We ran PBE on rhombohedral Mn$_2$Ir$_4$HgGe (R-3m) (under biaxial strain of -3% in the (0001) plane) and found that its magnetization M is 1.0 μ_B/atom.
When tetragonal ordered Cd$_{0.2}$Mg$_{0.8}$Se (I-4m2) is calculated with PBE, the volume is 27 A^3/atom.